Calculated properties

formula; system; theory; remark; result
amorphous InGaZnO4 quenched at 270 K/ps; 24 In atoms, quenched structure 3, no defects; r²SCAN; "not checked against measurements; a learned potential made the glass"; "standard deviation over atoms of the initial-state In 1s shift 0.33 eV; lowest initial-state In 1s binding-energy shift (relative to their mean) -0.93 eV; highest initial-state In 1s binding-energy shift (relative to their mean) 0.49 eV"
gas-phase dissociative ionization e⁻ + SiMe2(OSiH3) → SiMe2⁺ + SiH3O + 2 e⁻; -; r2SCAN-D4//ωB97X-D3(BJ); not checked against measurements; thermochemical threshold energy at 0 K 12.15 eV
MoO2Br⁺ formation from gas-phase MoO2ClBr (e⁻ + MoO2ClBr → MoO2Br⁺ + Cl + 2e⁻); -; ωB97M-V//ωB97X-D3(BJ); not checked against measurements; thermochemical threshold energy at 0 K 13.42 eV
intermediate in the gas-phase ligand-exchange reaction BCl3 + BH3 → BHCl2 + BH2Cl; S = 0, new bonds formed and old bonds not yet broken; ωB97M-V//ωB97X-D3(BJ); not checked against measurements; enthalpy at 298 K relative to the separated reactants -38.1 kJ/mol
first intermediate in the aqueous cleavage of the Si-O bond of Si(OH)2-O in the ring Si(OH)2O(Si(OH)2O) (a cluster model of strained SiO2) by water; "3 further explicit waters, in pure water, associative path; at this point: adduct"; B3LYP-D4/C-PCM; -; Si-O distance (bond to the leaving group) 1.700 Å
O-deficient site (V_O) with added S close to the a-Al2O3/a-InGaZn4O7 interface; 0.1 Å from interface 1 on the amorphous Al2O3 side; HISS; "one site in one model; a metastable level in HSE06; includes a wider rearrangement of the stack; the same calculation in HSE06 missed its lab check"; transition level above valence band of amorphous InGaZn4O7 (+1/0) 1.23 eV
borophosphosilicate glass (BPSG) with 3 B and 2 P atoms per 14 Si atoms (Si28B6P4O75 cell); one CO2 molecule, at one cell's bottleneck, in a ring of 5 Si, 1 B, 1 P and 7 O atoms, centred 2.19 Å from the nearest atom of the undisturbed glass, closest contact O to B 2.41 Å; PBE0-D3(BJ) on r2SCAN+rVV10 geometries; "not checked against measurements; the glass is a bond-switching model"; "barrier to permeation (highest point of the easiest path through the glass, relative to the free gas) 0.64 eV; barrier to diffusion (highest point of the easiest path through the glass, relative to the lowest site) 1.03 eV"
gas-phase ion-pair formation e⁻ + MoCp(NH2) → Mo(NH2)⁺ + Cp⁻ + e⁻; -; r2SCAN-D4//ωB97X-D3(BJ); not checked against measurements; thermochemical threshold energy at 0 K 8.68 eV
a-In-Zn-O (cation ratio In:Zn = 5:1); "O atom (bonded to 2 In and 2 Zn; to 3 In and 1 Zn without the defect; 3.31 Å from the defect) at an O vacancy holding one H (charge +1; as H on metal; the missing O was bonded to 4 In and 1 Zn; nearest metals Zn at 1.9 Å, In at 2.4 Å, In at 2.6 Å, In at 2.8 Å and In at 2.8 Å)"; HSE06 on r2SCAN geometries; "such values missed their lab check; a learned potential made the glass"; quadrupole coupling C_Q of ¹⁷O -2.06 MHz
gas-phase dissociative ionization e⁻ + Hf(SiMe3)Cl3 → HfCl3 + SiMe3⁺ + 2 e⁻; -; ωB97M-V//ωB97X-D3(BJ); not checked against measurements; thermochemical threshold energy at 0 K 8.80 eV
a-In-Ga-O (cation ratio In:Ga = 1:1); "In atom (bonded to 4 O; 3.87 Å from the defect) at an O vacancy holding one H (charge +1; as H on metal; the missing O was bonded to 2 In and 1 Ga; nearest metals In at 1.8 Å, In at 2.0 Å, Ga at 2.8 Å, In at 3.6 Å and Ga at 3.7 Å)"; LAK on r2SCAN geometries; "such values missed their lab check, which had only other elements; a learned potential made the glass; includes a lasting rearrangement of the glass; the sign means little, as η is near 1"; quadrupole coupling C_Q of ¹¹⁵In -282 MHz
low-k organosilicate glass (SiCOH) with a 1:3 CH3:Si ratio (Si30C10O55H30 supercell); reaction Si-O + NH3 → Si-NH2 + H-O of one molecule with one Si-O bond, at one 1.63 Å bond picked for a low product, with the attacked Si bonded to 3 O and 1 C, and the leaving O to 2 Si at an angle of 151° to the bond, at the transition state; r2SCAN+rVV10; the glass is a bond-switching model; "Bader charge of the attacked Si 3.10 e; Bader charge of the leaving O -1.55 e; Bader charge of the molecule's N -1.53 e; Bader charge of the transferred H 0.57 e"